Simulation summary

Formula; Space group; System; experiment; Method; Remark; Result
(11-20) ordered Ga0.4Al0.6As surface; R3m; 6.1 Å thick film; -; DFT-LDA; doubtful: it includes the strain energy of another functional's geometry; surface energy per unit area 0.92 J m-2
lithium metatitanate; C2/c; -; Li2TiO3 (A): formation enthalpy -1670.7 kJ/mol (298 K); MACE-MPA-0 (machine-learned potential); -; formation energy -2.76 eV per atom
ordered Sn0.5Ge0.5F2; P2_1; 2D form, 2L; -; DFT-LDA; doubtful: it includes the strain energy of another functional's geometry; cleavage energy 0.38 J m-2
(110) half-Heusler TiPtGe surface; -; 4.2 Å thick film; -; GGA-PBE; -; surface energy per unit area 1.72 J m-2
α-tantalum hemicarbide; P-3m1; -; -; r2SCAN meta-GGA; -; density of states N(E) averaged over approximately E_F ± 0.4 eV 0.231 states/eV per atom
(001) AuAl surface; Pnma; 6.3 Å thick film; -; GGA-PBEsol; -; vacuum work function 4.23 eV
ordered Ga0.2Al0.8As; R3m; -; -; MACE-MPA-0 (machine-learned potential); -; atomic volume 23.4 Å3/atom
ordered CdS0.5Te0.5; P3m1; -; -; Stillinger-Weber (force field); -; atomic volume 29.1 Å3/atom